RPA+rSE@PBEsol//r²SCAN+rVV10 run on pyridine adsorbed on bare monoclinic HfO2(-111), intact molecule, surface coverage 0.76 nm^-2 (remark: not checked against measurements) finished: adsorption energy (negative if bound) = -1.55 eV
RPBE-D3//r²SCAN+rVV10 run on SiF2 on the 2×1 reconstructed Si(100) surface terminated by one Cl per dimer atom, intact molecule, surface coverage 0.85 nm^-2 (remark: not checked against measurements; at best metastable, as a reacted form is lower in r2SCAN+rVV10) finished: adsorption energy (negative if bound) = -0.17 eV
rev-vdW-DF2//r²SCAN+rVV10 run on VO(OiPr)3 adsorbed on hydroxylated α-Al2O3(0001), with 15.3 bridging OH per nm², intact molecule, surface coverage 0.73 nm^-2 (remark: not checked against measurements) finished: adsorption energy (negative if bound) = -1.36 eV
rev-vdW-DF2 run on SiH3(NiPr2) adsorbed on Ru(0001), with a quarter layer of O in hcp hollows (2×2), coverage 0.99 per nm², intact (remark: not checked against measurements; at best metastable, as a reacted form is lower in r2SCAN+rVV10) finished: adsorption energy (negative if bound) = -1.38 eV
HSE06-D3//r²SCAN+rVV10 run on (benzene)(1,3-cyclohexadiene)ruthenium adsorbed on amorphous SiO2 with 4.1 F per nm², intact molecule, surface coverage 0.69 nm^-2 (remark: not checked against measurements; one small patch, and a learned potential made the glass; the surface is metastable, as it has a lower form) finished: adsorption energy (negative if bound) = -0.79 eV
optB88-vdW//rev-vdW-DF2 run on AlF adsorbed on the Mo(110) surface (remark: the same calculation in rev-vdW-DF2 missed its lab check) finished: adsorption energy E_ads (negative = bound) = -2.49 eV, E_f [reference phases: Al(s), HF(g), H2(g)] = -2.64 eV